Calculated properties

monoclinic ZrO2 (P21/c, no. 14), Sc_Zr–F_O, charge state 0, at the O site coordinated by 3 Zr at 2.05–2.16 Å; r2SCAN meta-GGA; Bader charge of one O atom 2.2 Å from the defect center (lower value of the 2 types at that distance): -1.35 e; average Bader charge of 2 O atoms 2.2 Å from the defect center (higher-valued of 2 types at that distance): -1.29 e; Bader partial charge q on one oxygen atom lying 2.6 Å from the defect center: -1.36 e; Bader partial charge q on one oxygen atom lying 2.8 Å from the defect center: -1.35 e; Bader partial charge q on one zirconium atom lying 2.8 Å from the defect center: 2.67 e; Bader partial charge q on one zirconium atom lying 3.1 Å from the defect center: 2.66 e